Computed values

## Sr(OH)F·2H$_{2}$O [Cmc2$_{1}$]
r2SCAN+rVV10 results
volumetric mass density: 3.03 g/cc
cohesion energy: 4.06 eV per atom

## LiYScIr [F$\bar{4}$3m]
r2SCAN results
volumetric mass density: 7.21 g/cc
energy above the convex hull of competing phases: 28 meV atom⁻¹
cohesion energy: 4.83 eV per atom
total density of states (TDOS) at E$_{F}$: 0.55 per eV per atom

## Hf$_{5}$Sn$_{3}$ [P6$_{3}$/mcm]
r2SCAN results
volumetric mass density: 11.88 g/cc
energy above the convex hull of competing phases: -39 meV atom⁻¹
cohesion energy: 5.63 eV per atom
total density of states (TDOS) at E$_{F}$: 0.45 per eV per atom

## Cs$_{2}$NaCmBr$_{6}$ [Fm$\bar{3}$m]
r2SCAN+rVV10 results
volumetric mass density: 4.65 g/cc
energy above the convex hull of competing phases: -5 meV atom⁻¹
cohesion energy: 3.62 eV per atom

## LiFe$_{2}$WO$_{6}$ [Fdd2]
r2SCAN+U results
volumetric mass density: 6.13 g/cc

## CsVI$_{3}$ [P6$_{3}$/mmc]
r2SCAN results
volumetric mass density: 4.68 g/cc
energy above the convex hull of competing phases: -34 meV atom⁻¹
cohesion energy: 3.09 eV per atom

## EuNiP [P6$_{3}$/mmc]
r2SCAN results
volumetric mass density: 7.26 g/cc
cohesion energy: 4.50 eV per atom
total density of states (TDOS) at E$_{F}$: 1.12 per eV per atom

## Rb$_{3}$Li$_{2}$CrTe$_{4}$ [P2$_{1}$/m]
r2SCAN results
volumetric mass density: 4.16 g/cc
energy above the convex hull of competing phases: 118 meV atom⁻¹
cohesion energy: 2.75 eV per atom

## Cs2SrSnTe4 [I-42m]
r2SCAN+rVV10 results
volumetric mass density: 4.91 g/cc
energy above the convex hull of competing phases: 37 meV atom⁻¹
cohesion energy: 3.26 eV per atom

## B2 Ce1 Ru2 [I4/mmm, tetragonal]
r2SCAN results
volumetric mass density: 7.83 g/cc
energy above the convex hull of competing phases: 83 meV atom⁻¹
cohesion energy: 6.30 eV per atom
total density of states (TDOS) at E$_{F}$: 0.52 per eV per atom

## NiPd$_{3}$Cu$_{4}$ [Im$\bar{3}$m]
r2SCAN results
volumetric mass density: 10.29 g/cc
energy above the convex hull of competing phases: 69 meV atom⁻¹
cohesion energy: 4.10 eV per atom
total density of states (TDOS) at E$_{F}$: 0.39 per eV per atom

## A15 Mo$_{3}$Al [Pm$\bar{3}$n]
PBE results
volumetric mass density: 8.54 g/cc
energy above the convex hull of competing phases: -122 meV atom⁻¹
cohesion energy: 5.83 eV per atom
total density of states (TDOS) at E$_{F}$: 0.46 per eV per atom
expt.: density 8.619 g/cm³ (X-ray)

## NpOs$_{2}$Al [Fm$\bar{3}$m]
r2SCAN results
volumetric mass density: 16.06 g/cc
energy above the convex hull of competing phases: 117 meV atom⁻¹
cohesion energy: 6.28 eV per atom
total density of states (TDOS) at E$_{F}$: 0.50 per eV per atom

## Ba3WO6 [Fm-3m]
r2SCAN results
volumetric mass density: 6.62 g/cc
energy above the convex hull of competing phases: 106 meV atom⁻¹
cohesion energy: 5.93 eV per atom

## Pd$_{5}$GeP [P4/mmm]
r2SCAN results
volumetric mass density: 10.13 g/cc
cohesion energy: 4.42 eV per atom
total density of states (TDOS) at E$_{F}$: 0.41 per eV per atom

## FeReF$_{6}$ [P$\bar{1}$]
r2SCAN+U results
volumetric mass density: 5.55 g/cc